Calculations on Hf3Cd2B4 in #164 with r2SCAN+rVV10 yield a volume of 13.6 Å³ per atom.

With DFT (r2SCAN), we obtain for Rh2HfAl in Fm-3m a volume of 15.3 Å³ per atom.